Calculated properties

tolbachite (CuCl₂) (#12), freestanding sheet, 1-layer slab
functional: r²SCAN+D3(BJ)
electron affinity: 6.26 eV

monoclinic ordered SiS₀.₂₅Se₁.₇₅ (#5)
functional: HSE06
calculated band gap: 3.44 eV

orthorhombic Mg₂LaNi (#63), Pd-on-Ni substitution (PdNi), dopant: Pd, 16.7%
functional: r2SCAN
lattice constant a: 4.241 Å
lattice constant b: 10.20 Å
lattice constant c: 8.311 Å
mean distance from the doped site to its 9 nearest neighbours: 2.890 Å
change in volume per atom: 1.145 %

Zr2SiGe (P21/m), (010) surface, 3.9 Å film
functional: r2SCAN
density of states within about 0.2 eV of the Fermi level: 0.549 states/eV per atom

monoclinic ordered Hf₀.₅Zr₀.₅H₂ (#12)
functional: PBE
density of states within about 0.4 eV of the Fermi level: 0.225 states/eV per atom

AlGaN2 (P-4m2), (100) surface, 4.7 Å film
functional: r2SCAN
electron affinity: 3.73 eV

diaspore (HAlO2) (Pnma), (010) surface, 7.1 Å film
functional: PBEsol
ionization energy: 6.57 eV

monoclinic ordered Ge₀.₇₅Si₀.₂₅ (#12), Mn-on-Si substitution (MnSi), substituted fraction x = 1/12
functional: PBE
remark: doubtful
net spin moment of the cell: 3.033 μB

α-PbO2-type GeO₂, Ag-on-Ge substitution (AgGe), substituted fraction x = 1/8
functional: r2SCAN
net spin moment of the cell: 1 μB
largest spin moment on one atom: 0.364 μB

monoclinic ordered Mg₀.₅Cd₀.₅S₀.₅Te₀.₂₅Se₀.₂₅ (#6)
functional: r2SCAN
remark: doubtful: it includes the strain energy of another functional's geometry
energy of mixing from Cd4S2TeSe and Mg4S2TeSe in the Pm structure: 0.577 meV/atom

(010)-oriented orthorhombic ordered Zr₀.₅Ti₀.₅Si surface (#26), 15.4 Å thick
functional: r2SCAN
work function: 3.76 eV

SnSi2C3 (Imm2), sheet, 1 layer
functional: rev-vdW-DF2
mean distance to the nearest neighbour: 1.837 Å
height between the outermost atoms: 5.817 Å
lattice constant a: 2.809 Å
lattice constant b: 3.152 Å

cubic Si₇C (#215), neutral vacant Si site (VSi) (next to 1 C), 32-site supercell
functional: GFN1-xTB (tight binding)
density of states within about 0.4 eV of the Fermi level: 0.344 states/eV per atom

In2GaAlO6 (R3), neutral Al vacancy, 40-atom cell
functional: PBEsol
net spin moment of the cell: 3 μB
largest spin moment on one atom: 0.330 μB

monoclinic ordered Sn₀.₅Si₀.₅O₂ (#4)
functional: PBEsol
elastic Debye temperature: 336.1 K

Sb4SSe2Te3 (Cm), sheet, 2 layers
functional: r²SCAN+D3(BJ)
remark: doubtful
ionization energy: 5.20 eV